Computed values

| Compound | Space group | Functional | Bader charge of O [e] |
|---|---|---|---|
| monoclinic Li5Tc3O13 | P21 | r²SCAN | -0.95 |
| Li2PtO3 | C2/m | r²SCAN | -1.12 |
| orthorhombic Li4MoTc2O12 | Pnma | r²SCAN | -0.97 |
| monoclinic Li4PdPt2O8 | C2/m | r²SCAN | -1.03 |